DFT results

r²SCAN run on Na2AuIn (F-43m) finished: Ep,mid/Ep,max of the three principal plasma energies = 1